formula & space group & case & method & remark & result & measured \\
\hline
TlScSe2 & R-3m & - & r2SCAN+rVV10 & without LO-TO splitting & top zone-centre optical mode 271 cm-1 & - \\
Mg2TeS & I-42d, No. 122 & - & r²SCAN & - & powder d_eff 3.43 pm/V; maximum SHG coefficient d for parallel pump and harmonic polarizations 4.69 pm/V; Miller's ratio 0.079 pm/V & - \\
IrSiS & P2_1/c, No. 14 & - & r2SCAN + spin-orbit coupling & The undoped crystal's own electrons and holes change the coefficient by 10 μV/K or more up to 10¹⁸ per cm³ at 900 K, and the second set's often at heavier doping and lower temperature too. Those values hang on the gap, and on giving electrons and holes the same relaxation time. r2SCAN usually makes a gap too narrow. HSE06 gives these bands a gap of 1.75 eV & σ/τ (undoped, 600 K) 6.9e-05 ×10¹⁸ per Ω m s; σ/τ (undoped, 900 K) 0.0073 ×10¹⁸ per Ω m s & - \\
Rb4PbBr6 & R-3c & - & r2SCAN+rVV10 & - & √⟨u²⟩ per Cartesian component for Rb at 298 K 0.179 Å; √⟨u²⟩ per Cartesian component for Pb at 298 K 0.138 Å; √⟨u²⟩ per Cartesian component for Br at 298 K 0.172 Å & - \\
β-LaS2 & - & - & r²SCAN & - & formation energy from the elements -2.15 eV/atom & LaS2 (phase not stated): formation enthalpy = -656 kJ/mol (298 K) \\
MgTeO4 & P2/c, No. 13 & at 300 K & r²SCAN & - & median mean free path of heat carriers 59 nm; median group speed of heat-conducting phonon modes 3.5 km s⁻¹; median τ_ph (heat carriers) 13 ps & - \\
NdSeF & P4/nmm & at 600 K & r²SCAN & - & median mean free path of heat carriers 7.6 nm; median group speed of heat-conducting phonon modes 2.5 km s⁻¹; median τ_ph (heat carriers) 2.9 ps & - \\
MnRuSe2 & P-4m2, No. 115 & at 600 K & r2SCAN+rVV10 & - & v_median of heat carriers along the axis of largest κ 1.8 km s⁻¹; median relaxation time τ of the heat carriers in the direction of maximum thermal conductivity 9.7 ps & - \\